Calculated properties

[DFT (LDA)] Ag₂PbGeO₄ in P3̄m1, at 6 GPa: lattice constant a = 3.156 Å, unit cell dimension c = 12.73 Å, crystal density = 8.461 g/cm^3, average nearest-neighbor distance ⟨d_NN⟩ = 2.044 Å, shortest Ge nearest-neighbour distance = 2.050 Å, longest Ge–X distance (X = first-shell neighbor) = 2.050 Å
[DFT-PBE] W5Ge3Si7 in Fmm2, +1.5% biaxial strain in the (001) plane: lattice constant a = 4.687 Å, lattice constant b = 23.44 Å, unit cell dimension c = 7.946 Å, crystal density = 10.15 g/cm^3, average nearest-neighbor distance ⟨d_NN⟩ = 2.617 Å, shortest Ge nearest-neighbour distance = 2.599 Å